Computed values

At the r²SCAN+rVV10 level, hexagonal V2AlC(0001) with a cubic V3Si(100) overlayer shows a work of separation per unit area of 4.86 J/m2, a shortest nearest-neighbor distance across the interface of 2.40 Å and a junction contact potential of -0.538 eV. At the r²SCAN with HSE06 band edges level, the FeTc/Al2O3 interface (remark: a learned potential made the glass; doubtful) shows a Schottky barrier to the valence band of 4.01 eV. According to r²SCAN+rVV10, Au(001) on top of WO3(010) (remark: this method failed a lab check: a work of adhesion's change between two substrates) has an interface separation energy of 0.460 J/m2, an interfacial work of adhesion (bounded above by 2γ of the metal) of 0.463 J/m2 and a wetting angle of 132 degrees. At the r²SCAN+rVV10 with HSE06 band edges level, Fm-3m Rb2SnCl6(111) on R-3m RbHoSe2(0001) (remark: 4f levels left out) shows a valence-band edge of Rb2SnCl6 above that of RbHoSe2 of -3.44 eV and a conduction-band edge of Rb2SnCl6 above that of RbHoSe2 of -2.22 eV. According to r²SCAN+rVV10, cubic Si(100) with an orthorhombic Gd3NbO7(010) overlayer has a work of separation per unit area of 1.21 J/m2, a shortest nearest-neighbor distance across the interface of 1.67 Å and a potential step due to the interface dipole of -1.27 eV. According to r²SCAN+rVV10, cuprite Cu2O(111) with a rhombohedral RbLuO2(0001) overlayer has a work of separation per unit area of 0.393 J/m2, a shortest nearest-neighbor distance across the interface of 3.02 Å and a potential step due to the interface dipole of -2.81 eV. According to r²SCAN+rVV10, tetragonal PrOBr(001) with a B1 MgO(100) overlayer has a work of separation per unit area of 0.290 J/m2, a shortest nearest-neighbor distance across the interface of 3.08 Å and a potential step due to the interface dipole of 0.199 eV. At the r²SCAN+rVV10 level, P63/mmc Ti3Al(10-10) on Fm-3m KCl(100) (remark: this method failed a lab check: work of separation) shows a work of separation per unit area of 0.811 J/m2. At the HSE06+SOC level, the GaAs/In0.1875Al0.25Ga0.5625As0.4375P0.5625 heterojunction on GaAs(001) shows a conduction-band edge of In0.1875Al0.25Ga0.5625As0.4375P0.5625 above that of GaAs of 0.282 eV, a valence-band edge of GaAs above that of In0.1875Al0.25Ga0.5625As0.4375P0.5625 of 0.343 eV, a calculated band gap Eg of GaAs of 1.30 eV and a calculated band gap Eg of In0.1875Al0.25Ga0.5625As0.4375P0.5625 of 1.93 eV. At the r²SCAN+rVV10 with HSE06 band edges level, P63/mmc MoS2(0001) on Fm-3m CaSe(100) shows a valence-band edge of MoS2 above that of CaSe of -0.475 eV and a conduction-band edge of MoS2 above that of CaSe of -1.88 eV. According to DFT (r2SCAN), Ba2TaO4 (barium tantalum oxide) (No. 139) has a W_adh with Cu(001) (DFT, r²SCAN) of 1.41 J/m2, a specific interfacial energy in contact with copper (001) using the r2SCAN functional of 0.73 J/m2 and a wetting ratio Wad/2γ with Cu(001) (r²SCAN) of 0.40. At the r²SCAN+rVV10 level, cubic Cs2TeBr6(111) with a full-Heusler Co2MnGe(111) overlayer shows a shortest nearest-neighbor distance across the interface of 2.47 Å and a potential step due to the interface dipole of -0.587 eV. According to DFT (r2SCAN), Sb on InGaP2(110) has an interface energy of 0.591 J/m2. At the DFT (r2SCAN) level, the Tl3Hf/ZrO2 interface (remark: a learned potential made the glass) shows a separated-electrode WF of 3.54 eV and a rigid work of separation of 1.33 J/m2. According to r²SCAN with HSE06 band edges, the Cu/SiGe(110) metal-semiconductor junction has a Schottky barrier to the conduction band of 0.664 eV and a Schottky barrier to the valence band of 0.370 eV. At the r²SCAN+rVV10 level, delafossite PtCoO2(01-12) with a cubic LaS(100) overlayer shows a work of separation per unit area of 2.17 J/m2, a shortest nearest-neighbor distance across the interface of 2.27 Å and a junction contact potential of -3.04 eV.